Calculated properties

β-RuP4 in P-1 was studied in Boltzmann equation in the hybrid HSE06, where its share of the lattice thermal conductivity that is tunnelling between modes at 300 K by the Boltzmann equation in HSE06 equals 0.36 %, its ratio of the best direction's lattice thermal conductivity to the worst's at 300 K by the Boltzmann equation in HSE06 equals 1.11, its lattice thermal conductivity in its worst direction at 300 K by the Boltzmann equation in HSE06 equals 33.93 W/(m K), its mean width of the phonons, as a share of their frequency, in HSE06 at 300 K equals 0.2 % and its mean lattice thermal conductivity in HSE06 at 300 K equals 36.3 W/(m K).

MgTi3N4 in Cmmm was studied in fully quasi-harmonic phonons in HSE06 (with r²SCAN's k-mesh correction), where its mean linear thermal expansion at 300 K in the full quasi-harmonic approximation by HSE06 equals 8.0 10⁻⁶/K.

Mn5ZnGa4 in P4/mmm was studied in r2SCAN, where its bulk modulus equals 92 GPa.

Within r2SCAN, the (311) surface of Y4Pd2InGe4 in C2/m is found to have a surface energy of 1.18 J/m².